Computed values

| Crystal | Symmetry | Theory | Mean bond length between the Hf site and its 6 nearest neighbours [Å] |
|---|---|---|---|
| HfSnSe4 | P2/m | PBE+D3(BJ) | 2.682 |
| Mg4ZrHfO8 | C2/m | DFT-PBEsol | 2.076 |
| SnHfS2Se2 | P2/m | PBE+D3(BJ) | 2.635 |
| HfSnSi2O8 | Pm | DFT-PBEsol | 2.043 |
| HfSSe | C2/m | r2SCAN+D3(BJ) | 2.604 |
| HfSnTe4 | P2/m | rev-vdW-DF2 | 2.884 |
| Hf4Se7Te | Cm | DFT-PBEsol | 2.685 |
| HfPtS2Se2 | P2/m | PBE+D3(BJ) | 2.615 |